Simulation summary

S-covered Mo(100) at a coverage of 15.2 S atoms/nm², starting from the clean surface, 0.79 nm² cell by r2SCAN+rVV10 (remark: a rebuilt layer, which a real surface needn't reach; from a provisional projection; r2SCAN+rVV10's magnetism here may be an artefact) → ICOHP_avg,before of retained Mo–Mo back bonds for surface Mo that ends up bonded to 3 added S -2.12 eV, mean ICOHP of remaining molybdenum–molybdenum back bonds after the modification at surface Mo attached to 3 added S -1.32 eV